DFT results

Crystal, Case, Method, Remark, Quadrupole coupling eQVzz/h of ⁶⁹Ga [MHz]
alpha-gallium mononitride, "vacancy–H defect pair (V_Ga–H_i), charge -1, spin 1/2, about C1 symmetry, nucleus: Ga with 4 N at 1.92 to 1.95 Å, 1.94 Å from the atom with the most spin", DD-PBE0 on HSE06 geometries, "the sign means little, as η is near 1", 10.6